We ran EAM (force field) on orthorhombic AgCu2Al3 (Fmm2, #42) (-0.8% equibiaxial strain in (001)) and found that its V/N is 15.7 A^3/atom. When rhombohedral ordered Mg0.5Cd0.5Sn0.5Ge0.5O3 (R3, #146) (-3% equibiaxial strain in (0001)) is calculated with PBE0@PBE, the computed energy band gap is 4.17 eV. We ran GGA-PBE on rhombohedral ordered Ba0.5Sr0.5ZrO3 (R3m, #160) (remark: doubtful) and found that its direction-averaged hole mass m_h (harmonic mean) is 1.303 m_e. We ran HSE06 hybrid DFT on a free-standing 2D crystal of ZrSnSe4 (under an in-plane biaxial strain of +0.75%) and found that its computed E_g (direct) is 0.958 eV.